First-principles data

crystal & symmetry & system & theory & remark & formation enthalpy [eV] \\
\hline
cubic LiAlCo4Se8 & F-43m & neutral antisite Li on the Co sublattice, 28-atom host supercell, chemical potentials taken from the elemental phases & revPBE & doubtful: it includes the strain energy of another functional's geometry & -0.75 \\
orthorhombic TaWMo2S8 & Pmm2 & neutral antisite Ta on the Mo sublattice (site 1 of 2), 24-atom host supercell, chemical potentials taken from the elemental phases & PBE+D3(BJ) & - & -0.46 \\
Li2AuP & P-3m1 & neutral Au-on-P antisite, under +1.2% of biaxial strain in the (0001) plane (on the ordered crystal's own axes), 72-atom cell, from the pure elements & DFT (PBEsol) & - & 1.24 \\
Hf2Ge & I4/mcm & neutral Ge vacancy, 24-atom cell, Hf-rich & revPBE & doubtful: it includes the strain energy of another functional's geometry & 0.97 \\
aurous oxide in the cuprite structure & - & neutral Au self-interstitial, supercell of 24 atoms, under gold-rich conditions & DFT (PBEsol) & - & 0.97 \\
tetragonal ordered Hf0.75Zr0.25N & P4/mmm & neutral N vacancy (next to 5 Hf and 1 Zr), 32-atom host supercell, chemical potentials taken from the elemental phases & PET-MAD-S 1.6 (machine-learned potential) & - & 3.25 \\
Ge3Si3N8 & P-6 & neutral Ge vacancy, 28-atom cell, from the pure elements & DFT (PBEsol) & - & 9.47 \\
willemite-II Si3N4 & I-43d & neutral H interstitial, 28-atom cell, Si-rich & PBEsol+D3(BJ) & doubtful: it includes the strain energy of another functional's geometry & 2.59 \\
CuAu-ordered Ga0.5Al0.5N & P-4m2 & neutral N vacancy, 32-atom host supercell, chemical potentials taken from the elemental phases & DFT (PBEsol) & doubtful: it includes the strain energy of another functional's geometry & 4.62 \\
WO3 & Pm-3m & neutral Li interstitial, 32-atom cell, W-rich & DFT (PBEsol) & doubtful & -3.15 \\
In5GaSe6 & - & neutral antisite Ga on the Se sublattice (site 5 of 6) in a sheet, 36-atom host supercell, chemical potentials taken from the elemental phases & r²SCAN+rVV10 & doubtful: it includes the strain energy of another functional's geometry & 3.33 \\
YSc2Al2N5 & C2/m & neutral Sc vacancy, 30-atom cell, from the pure elements & DFT (PBE) & - & 8.38 \\
gallium germanium telluride (GaGeTe) & - & neutral Te vacancy in a sheet, 24-atom host supercell, chemical potentials taken from the elemental phases & DFT (PBE) & doubtful: it includes the strain energy of another functional's geometry & 2.29 \\
hexagonal CsRbNi2Cl6 & P-6m2 & neutral Cl vacancy (site 1 of 2), 30-atom host supercell, chemical potentials taken from the elemental phases & DFT (PBE) & - & 1.83 \\
monoclinic W3GeSi5 & Cm & neutral Si vacancy (site 2 of 5), 27-atom host supercell, chemical potentials taken from the elemental phases & DFT (PBE) & - & 2.45 \\
tetragonal Pb2HfTiO6 & P4mm & neutral O self-interstitial, 30-atom host supercell, chemical potentials taken from the elemental phases & DFT (PBEsol) & doubtful: it includes the strain energy of another functional's geometry & 0.94 \\
rhombohedral zirconium chloronitride (ZrNCl) & R-3m & neutral interstitial O, 24-atom host supercell, chemical potentials taken from the elemental phases & PBE+D3(BJ) & - & 0.88 \\
trigonal ZrSSe & P3m1 & neutral S vacancy (site 1 of 3), 36-atom host supercell, chemical potentials taken from the elemental phases & r²SCAN+D3(BJ) & - & 4.27 \\
cubic Li3Ag & Fm-3m & neutral antisite Ag on the Li sublattice (next to 8 Li), supercell of 32 atoms, under lithium-rich conditions & WC & doubtful: it includes the strain energy of another functional's geometry & 0.32 \\
trigonal InGa2SbBi2 & P3m1 & neutral Sb vacancy, 24-atom host supercell, chemical potentials taken from the elemental phases & DFT (LDA) & doubtful: it includes the strain energy of another functional's geometry & 2.52 \\
monoclinic NbReSi4 & C2/m & neutral antisite Re on the Nb sublattice, 36-atom host supercell, chemical potentials taken from the elemental phases & PET-OMAD-S (machine-learned potential) & - & 0.91 \\
monoclinic ordered Hf0.8Zr0.2C & C2/m & neutral Hf vacancy (site 2 of 2), 30-atom host supercell, chemical potentials taken from the elemental phases & DFT (r2SCAN) & - & 9.73 \\
NbP & P-6m2 & neutral O interstitial, 36-atom cell, Nb-rich & DFT (PBE) & doubtful: it includes the strain energy of another functional's geometry & -1.24 \\
monoclinic YSc2Al3N6 & C2 & neutral interstitial H, 36-atom host supercell, chemical potentials taken from the elemental phases & DFT (PBE) & doubtful: it includes the strain energy of another functional's geometry & 1.64 \\